Simulation summary

ωB97M-V//ωB97X-D3(BJ) run on the gas-phase dissociative electron attachment e⁻ + BuPO3H2 → CH2CH2P(O)(OH)2⁻ (rearranged) + C2H5, parent molecule: butylphosphonic acid (remark: not checked against measurements) finished: thermochemical threshold energy at 0 K = 0.32 eV
r²SCAN-D4//ωB97X-D3(BJ) run on the gas-phase dissociative ionization e⁻ + AlCl(NiPr2) → Al(NiPr2) + Cl⁺ + 2 e⁻ (remark: not checked against measurements) finished: thermochemical threshold energy at 0 K = 16.64 eV
r²SCAN-D4//ωB97X-D3(BJ) run on gas-phase ion-pair formation e⁻ + TeH(NEtMe) → Te(NEtMe)⁺ + H⁻ + e⁻ (remark: not checked against measurements; a ground state's spin is unsure) finished: thermochemical threshold energy at 0 K = 9.04 eV
CCSD(T)//ωB97X-D3(BJ) run on dissociative electron attachment to gas-phase MoCl3I yielding MoCl3⁻ + I (remark: not checked against measurements; a large triples correction) finished: thermochemical threshold energy at 0 K = -0.41 eV
B2GP-PLYP-D3(BJ)//ωB97X-D3(BJ) run on gas-phase dissociative electron attachment e⁻ + Si(NMe2)(OEt) → Si(OEt)⁻ + NMe2 (remark: not checked against measurements) finished: thermochemical threshold energy at 0 K = 3.58 eV
ωB97M-V//ωB97X-D3(BJ) run on fragmentation of a free InO molecule into the In⁻ anion and atomic oxygen upon electron capture (remark: not checked against measurements; an atom's spin-orbit lowering may be too small) finished: thermochemical threshold energy at 0 K = 3.12 eV
ωB97M-V//ωB97X-D3(BJ) run on gas-phase dissociative ionization e⁻ + TaCl4(OtBu) → TaCl3(OtBu) + Cl⁺ + 2 e⁻ (remark: not checked against measurements) finished: thermochemical threshold energy at 0 K = 16.85 eV
PBE0-D3(BJ)//ωB97X-D3(BJ) run on gas-phase electron-impact dissociative ionization e + CHFI → CFI⁺ + H + 2e (remark: not checked against measurements) finished: thermochemical threshold energy at 0 K = 12.62 eV